DFT results

tetragonal MgInGaTe4 (space group I-4, tetragonal) by r2SCAN+rVV10 → atomic volume 33 Å3/atom
trigonal MnFe4Ga (space group P3m1, trigonal), (10-12)-oriented surface by r2SCAN → surface formation energy 2.0 J/m²
rhombohedral ordered CdTe0.25S0.75 (space group R3m, rhombohedral) by r2SCAN+rVV10 → B_0 56 GPa
Sr3Nb2O7 (space group I4/mmm) by HSE06 → formation enthalpy -2.9 eV/atom
triclinic ordered Ba1.75Ca0.25Ti5O9 (space group P1, triclinic) by r2SCAN+U → calculated band gap 0.2 eV
V20BeSi4C7 (space group Cmm2), (112) surface by r2SCAN → surface formation energy 3.0 J/m²
ThCr2Si2-type LaIr2Si2 by r2SCAN → transport spin polarization (negative if minority spins dominate) 0.00 %, min. plasma freq. over all directions 3.32 eV, largest principal plasma frequency 5.30 eV, ρ_0λ 18.8 10⁻¹⁶ Ω m², ρλ along the best axis 11.7 10⁻¹⁶ Ω m², highest ρλ among the transport axes 27.0 10⁻¹⁶ Ω m²
orthorhombic La4As3S (space group Cmmm, orthorhombic) by r2SCAN+rVV10 → crystal density 5.94 g/cc, energy relative to competing phases 3 meV atom⁻¹, crystal binding energy relative to isolated atoms 5.66 eV/atom, DOS at the Fermi level 0.25 per eV per atom
RbFeF3 (space group Cmmm) by r2SCAN+U → calculated band gap 3.4 eV
Zr2FeGa8 (space group P4/mmm), double counting: fixed, kelvin: 600 by r2SCAN+DMFT at 600 K with a fixed double counting → magnetic-ion contribution to the states at the poorer edge of the DMFT gap (0 if there is no gap or a wide band sets it) 0.00 %
triclinic AuVP2Se6 (space group P1, triclinic) by r2SCAN+rVV10 → calculated band gap 0.6 eV
Ag2Ga2Se3S (space group C2), Ni on Ga's site by r2SCAN, against HSE06's band edges → acceptor level above the VBM 0.84 eV, energy separation between the deepest defect level and the nearest band edge 0.81 eV, defect emission peak energy 0.65 eV, classical capture barrier 0.58 eV
orthorhombic barium orthosilicate by a calculation of effective masses (r2SCAN on HSE06's structure, without spin-orbit coupling) → electron effective mass for density of states calculations 0.77 m₀, density of states effective mass of holes m_dh 9.18 m₀, average hole effective mass 3.89 m₀, smallest vertical gap to the next band up among states near the conduction band edge 0.16 eV, electron effective mass in the lightest direction 0.63 m₀, maximum directional electron effective mass 1.08 m₀
leiteite (zinc metaarsenite) by HSE06 → calculated band gap 4.8 eV
Cs12Hg11ZnSb12Se36 (space group Cm) by HSEsol → calculated band gap 1.6 eV
cubic ordered ZnTe0.875S0.125 (space group F-43m, cubic) by r2SCAN → B_0 52 GPa
rhombohedral Dy4Hg (space group R-3m, rhombohedral) by r2SCAN → G 21 GPa, elastic modulus 53 GPa
tetragonal ThPdSi (space group I41md, tetragonal) by r2SCAN → crystal density 9.49 g/cc, energy relative to competing phases 11 meV atom⁻¹, crystal binding energy relative to isolated atoms 5.88 eV/atom, DOS at the Fermi level 0.77 per eV per atom
orthorhombic Ir2SnSb (space group Pmc21, orthorhombic), (110)-oriented surface by r2SCAN+rVV10 → surface formation energy 1.6 J/m²
orthorhombic Bi2MoO6 (space group Cmce, orthorhombic), (131)-oriented surface by r2SCAN (remark: perhaps lowered by a distortion) → surface formation energy 0.5 J/m²
tetragonal HoFe4Al8 (space group I4/mmm, tetragonal), (100)-oriented surface by r2SCAN → surface formation energy 1.7 J/m²
cubic Ti3GaN (space group Pm-3m, cubic), (100)-oriented surface by r2SCAN (remark: on the TiGa side of (100), with the saddle 0.33 eV below the gas) → r2SCAN activation energy for H2O dissociation from the gas phase 0.00 eV
monoclinic YGa7N8 (space group Cm, monoclinic) by r2SCAN → crystal density 5.89 g/cc, energy relative to competing phases 118 meV atom⁻¹, crystal binding energy relative to isolated atoms 4.59 eV/atom
rhombohedral K4MgBr6 (space group R-3c, rhombohedral) by r2SCAN+rVV10 → net magnetization 0.0 μB/atom
monoclinic Cu5Zn4Te3O18 (space group C2/c, monoclinic), (310)-oriented surface by r2SCAN → ionization potential (IP) 5.9 eV
orthorhombic Mg2ZnO3 (space group Immm, orthorhombic) by r2SCAN → electron effective mass for density of states calculations 0.33 m₀, density of states effective mass of holes m_dh 9.12 m₀, electron effective mass in the lightest direction 0.33 m₀, maximum directional electron effective mass 0.33 m₀, splitting between the spin-up and spin-down conduction band minima 0.00 eV, minimum splitting between the top two valence bands near the VBM 0.21 eV
tetragonal NOClF4 (space group I4cm, tetragonal) by r2SCAN+rVV10 → calculated band gap 2.4 eV
tetragonal Cs2Rb4O (space group I4/mmm, tetragonal), (001)-oriented surface by r2SCAN → surface formation energy 0.1 J/m²
RaBe(PO4)F (space group Cc) by HSE06 → calculated direct gap E_g^dir 7.98 eV
orthorhombic ScHf2Sn (space group Cmcm, orthorhombic) by r2SCAN → atomic volume 23 Å3/atom
Ag5Au2Al (space group Pbam) by r2SCAN → formation enthalpy -0.1 eV/atom
rhombohedral Ti11RhB24 (space group R-3m, rhombohedral), (12-32)-oriented surface by r2SCAN → surface formation energy 3.1 J/m²